Computed values

compound  case  functional  remark  result
amorphous In-Ga-Zn oxide (In:Ga:Zn = 3:2:1)  O atom (neighbours Ga at 1.89 Å (which has 4 O), In at 2.06 Å (5 O), In at 2.16 Å (6 O)), defect-free, quenched sample 8, 1 eV broadening, energy scale calibrated to ZnO's measured peak  r²SCAN with half a core hole  such values missed their lab check; a learned potential made the glass  onset of the O K-edge absorption (where the cross-section reaches 0.25 Mb) 531.68 eV; centroid of the O K-edge absorption (over 528 to 548 eV) 538.51 eV; peak energy of the O K-edge absorption (1st of 2 peaks) 534.2 eV; peak energy of the O K-edge absorption (2nd of 2 peaks) 538.2 eV
amorphous Ga₂O₃  O atom (of a hydroxyl; neighbours Ga at 1.87 Å (which has 4 O), Ga at 1.98 Å (5 O); H at 0.967 Å; 0.97 Å from the defect) at interstitial H (charge +1; as a hydroxyl; nearest metals Ga at 2.4 Å, Ga at 2.4 Å, Ga at 2.8 Å, Ga at 3.0 Å and Ga at 3.3 Å), smeared by 1 eV, energy axis anchored to the peak position measured for ZnO  r²SCAN with half a core hole  such values missed their lab check; a learned potential made the glass  onset of the O K-edge absorption (where the cross-section reaches 0.25 Mb) 534.52 eV; centroid of the O K-edge absorption (over 528 to 548 eV) 540.66 eV; peak energy of the O K-edge absorption (1st of 5 peaks) 537.1 eV; peak energy of the O K-edge absorption (2nd of 5 peaks) 539.1 eV; peak energy of the O K-edge absorption (3rd of 5 peaks) 540.7 eV; peak energy of the O K-edge absorption (4th of 5 peaks) 543.2 eV
amorphous oxide with a metal composition of In:Ga:Zn = 2:3:1  O atom (neighbours Ga at 1.83 Å (which has 4 O), Ga at 1.86 Å (4 O), Ga at 1.92 Å (5 O)), pristine, quenched model 8, 1 eV broadening, energies calibrated against the measured ZnO peak  r²SCAN with half a core hole  such values missed their lab check; a learned potential made the glass  onset of the O K-edge absorption (where the cross-section reaches 0.25 Mb) 533.27 eV; centroid of the O K-edge absorption (over 528 to 548 eV) 539.53 eV; peak energy of the O K-edge absorption (1st of 2 peaks) 538.0 eV; peak energy of the O K-edge absorption (2nd of 2 peaks) 542.7 eV
In-Ga-O in the amorphous phase (In:Ga at. ratio 1:5)  O atom (neighbours Ga at 1.82 Å (which has 5 O), In at 2.07 Å (5 O), In at 2.08 Å (6 O)), pristine, quenched model 5, 1 eV broadening, energies calibrated against the measured ZnO peak  LAK with a full core hole on r²SCAN geometries  such values missed their lab check; a learned potential made the glass  onset of the O K-edge absorption (where the cross-section reaches 0.25 Mb) 532.15 eV; centroid of the O K-edge absorption (over 528 to 548 eV) 538.74 eV; peak energy of the O K-edge absorption (1st of 3 peaks) 533.7 eV; peak energy of the O K-edge absorption (2nd of 3 peaks) 537.5 eV; peak energy of the O K-edge absorption (3rd of 3 peaks) 539.7 eV